First-principles data

Compound, Symmetry, Theory, Remark, Net moment [μB/atom]
Hf3Co3Ge2Si, P-62m, r²SCAN, doubtful, 0.21
orthorhombic F7FeHfK, "Cmcm, no. 63", r²SCAN, -, 0.40
tetragonal AlCuMnZn, "P4mm, no. 99", LDA, -, 0.59
monoclinic copper(I) chromite, "C2/m, no. 12", PBE, -, 0.00